## InP (F-43m) with C on 1.56% of the In sites (3.1×10²⁰ cm⁻³), periodic array of neutral dopants, at the undoped r2SCAN+rVV10 lattice, site symmetry 3m, no spin-orbit coupling
TASK on r2SCAN geometries results
remark: not checked against measurements; another form is close in energy, and other methods may prefer it; one dopant per cell can't show mixed charge states
number of free carriers per dopant in the host's bands: 0.00

## gaseous SiMe3, name: trimethylsilyl radical
G0W0@ωB97X-D3(BJ)//ωB97X-D3(BJ) results
remark: not checked against measurements
binding energy of occupied level 1 (counted from the highest, with levels of like energy grouped): 7.6 eV
binding energy of occupied level 2 (counted from the highest, with levels of like energy grouped): 11.1 eV
binding energy of occupied level 3 (counted from the highest, with levels of like energy grouped): 13.8 eV
binding energy of occupied level 4 (counted from the highest, with levels of like energy grouped): 14.0 eV
binding energy of occupied level 5 (counted from the highest, with levels of like energy grouped): 14.5 eV
binding energy of occupied level 6 (counted from the highest, with levels of like energy grouped): 15.2 eV